rev-vdW-DF2 predicts that CdCa4SrSe6 (C2/m) has a volume per atom of 26.6 Å3/atom. PET-MAD-S 1.6 (machine-learned potential) gives Zn3HgCd3Te7 (R3m) a volume per atom of 32.3 Å3/atom. DFT-PBEsol gives ZrZn2O4 (C2/m) a volume per atom of 12.9 Å3/atom. DFT (r2SCAN) predicts that InCuZr6 (Pm-3) has a volume per atom of 21.2 Å3/atom. HSEsol gives rhombohedral nickel carbide (+1% uniaxial strain along [11-20]) a volume per atom of 9.3 Å3/atom. DFT (r2SCAN) predicts that MoAl2Sr3O9 (P-3m1) has a volume per atom of 11.3 Å3/atom. AM05 predicts that WNb2B6 (R-3m) has a volume per atom of 8.9 Å3/atom. r2SCAN0 predicts that MgCd4Se2Te3 (Imm2) has a volume per atom of 31.9 Å3/atom. DFT (r2SCAN) predicts that Hf3As4 (I-43d) has a volume per atom of 19.0 Å3/atom. WC predicts that Mg4KSb3 (R-3m) (+2% biaxial strain in the (0001) plane) has a volume per atom of 31.0 Å3/atom. PET-OMat-S (machine-learned potential) predicts that GaCdIr2 (Cmmm) has a volume per atom of 15.7 Å3/atom. r2SCAN+D3(BJ) predicts that Ga2InTe2Se (Cm) (-1.5% biaxial strain in the (001) plane) has a volume per atom of 30.2 Å3/atom.